DFT results

compound & symmetry & method & remark & result \\
\hline
RbKMg6Cd2P6 & Fmm2 & r2SCAN meta-GGA & - & energy of mixing from KMg3CdP3 and RbMg3CdP3 in the Pmm2 structure 0.485 meV/atom \\
Rh6CrReAs8 & Cm & r2SCAN meta-GGA & doubtful: it includes the strain energy of another functional's geometry & energy of mixing from Rh3ReAs4 and Rh3CrAs4 in the Pm structure -8.267 meV/atom \\